First-principles data

Crystal & Space group & Case & Method & Remark & Highest optical phonon frequency at Γ [cm^-1] \\
\hline
S3 Se1 Sn1 V1 & P3m1 & in the VPtS3Se lattice & r2SCAN+D3(BJ) & without LO-TO splitting & 396 \\
Cd1 K2 P2 Zn1 & P-6m2 & - & GGA-PBEsol & without LO-TO splitting & 331 \\
MoZn3 & P4/mmm & - & SevenNet-0 (machine-learned potential) & without LO-TO splitting & 216 \\
L12 MnPd3 & - & - & r²SCAN & without LO-TO splitting & 217 \\
Pt3Se4Te2 & P3m1 & - & HSE06+D3(BJ) & without LO-TO splitting & 233 \\
C2 P2 Ti3 V1 & P3m1 & - & GGA-PBEsol & without LO-TO splitting & 612 \\
Bi1 Br1 Ca2 & R-3m & - & PET-OMat-S (machine-learned potential) & without LO-TO splitting & 189 \\
Ba6 S5 Te1 & C2/m & +2.25% [001]/[010] shear strain & r²SCAN & without LO-TO splitting & 218 \\